Simulation summary

Sr2BiF2 in #139
functional: PET-MAD-S 1.6 (machine-learned potential)
shear modulus (VRH average): 21.69 GPa
Hill Young's modulus EH: 56.22 GPa
elastic constant C11: 66.28 GPa
elastic constant C12: 39.08 GPa
elastic constant C13: 31.00 GPa
elastic constant C33: 78.60 GPa

RbTiSe2 in C2/c
functional: SevenNet-0 (machine-learned potential)
shear modulus (VRH average): 5.51 GPa
Hill Young's modulus EH: 14.05 GPa
Poisson's ratio (Voigt–Reuss–Hill average): 0.275
polycrystalline P-wave velocity: 2.240 km/s
shear sound speed (polycrystalline): 1.247 km/s
Debye temperature from elastic constants: 127.5 K

Nb2Mn3Al in P63/mmc
functional: PET-OMat-S (machine-learned potential)
shear modulus (VRH average): 82.80 GPa
Hill Young's modulus EH: 214.8 GPa
elastic constant C11: 289.4 GPa
elastic constant C12: 136.7 GPa
elastic constant C13: 103.7 GPa
elastic constant C33: 321.0 GPa

Fe6Al2GaB6 in #12
functional: MACE-MPA-0 (machine-learned potential)
shear modulus (VRH average): 139.8 GPa
Hill Young's modulus EH: 342.2 GPa
frequency of the highest optical mode at Γ in the computed cell: 871.1 cm⁻¹
excess enthalpy over a mechanical mixture of Cmmm Fe2AlB2 and Cmmm Fe2GaB2: 5.477 meV per atom
Poisson's ratio (Voigt–Reuss–Hill average): 0.224
polycrystalline P-wave velocity: 7.708 km/s

SrSiAs2O8 in #12
functional: PBEsol
shear modulus (VRH average): 54.26 GPa
Hill Young's modulus EH: 131.3 GPa
Poisson's ratio (Voigt–Reuss–Hill average): 0.210
polycrystalline P-wave velocity: 5.826 km/s
shear sound speed (polycrystalline): 3.531 km/s

Fe2Pd2NiPt5 in P1
functional: PET-OMat-S (machine-learned potential)
shear modulus (VRH average): 70.93 GPa
Hill Young's modulus EH: 169.0 GPa
frequency of the highest optical mode at Γ in the computed cell: 212.9 cm⁻¹
excess enthalpy over a mechanical mixture of P-1 FePdNi3 and P-1 FePdPt3: -13.59 meV per atom
Poisson's ratio (Voigt–Reuss–Hill average): 0.191
polycrystalline P-wave velocity: 3.456 km/s

MnFe4Ni in #38
functional: MEAM (force field)
shear modulus (VRH average): 67.66 GPa
Hill Young's modulus EH: 178.7 GPa
Poisson's ratio (Voigt–Reuss–Hill average): 0.321
polycrystalline P-wave velocity: 5.692 km/s
shear sound speed (polycrystalline): 2.924 km/s
Debye temperature from elastic constants: 428.4 K

Bi2Sb2S3Te3 in P2/m
functional: PET-MAD-S 1.6+D3(BJ) (machine-learned potential)
shear modulus (VRH average): 11.74 GPa
Hill Young's modulus EH: 31.17 GPa
Poisson's ratio (Voigt–Reuss–Hill average): 0.328

GaAl2In3P3Sb3 in #25
functional: PET-MAD-S 1.6 (machine-learned potential)
shear modulus (VRH average): 29.42 GPa
Hill Young's modulus EH: 75.27 GPa
frequency of the highest optical mode at Γ in the computed cell: 397.4 cm⁻¹
excess enthalpy over a mechanical mixture of Pmm2 GaAl5P3Sb3 and Pmm2 GaIn5P3Sb3: 6.987 meV per atom
Poisson's ratio (Voigt–Reuss–Hill average): 0.279
empirical Vickers hardness estimate: 4.443 GPa

BaCa2PSb in P4mm
functional: r²SCAN
shear modulus (VRH average): 11.71 GPa
Hill Young's modulus EH: 30.86 GPa
elastic constant C11: 60.84 GPa
elastic constant C12: 12.69 GPa
elastic constant C13: 22.69 GPa
elastic constant C33: 28.62 GPa

Ra2TlTaO6 in #225
functional: PET-MAD-S 1.6 (machine-learned potential)
shear modulus (VRH average): 69.47 GPa
Hill Young's modulus EH: 174.5 GPa
elastic constant C11: 230.8 GPa
elastic constant C12: 63.45 GPa
elastic constant C44: 61.33 GPa
Poisson's ratio (Voigt–Reuss–Hill average): 0.256

Ti2VS3 in #182
functional: PET-OMat-S (machine-learned potential)
shear modulus (VRH average): 97.29 GPa
Hill Young's modulus EH: 232.7 GPa
frequency of the highest optical mode at Γ in the computed cell: 382.8 cm⁻¹
excess enthalpy over a mechanical mixture of P63/mmc TiS and P63/mmc VS: 5.195 meV per atom
Poisson's ratio (Voigt–Reuss–Hill average): 0.196
polycrystalline P-wave velocity: 7.415 km/s